r²SCAN+rVV10 predicts that HfCp(NMe2)3 adsorbed on bare θ-TaN(0001), ending in Ta (molecularly adsorbed at 1.12 per nm²) (remark: partly dissociated, with a bond stretched by over 18%; the surface is metastable, as it has a lower form) has a shortest bond length between an Hf atom of the adsorbate and an Ta atom of the surface of 2.98 Å, a shortest bond length between an C atom of the adsorbate and an Ta atom of the surface of 2.11 Å, a largest Hf-C bond length change upon adsorption of 2.428 Å and a largest-magnitude change in C-C bond length on adsorption (signed) of 0.175 Å.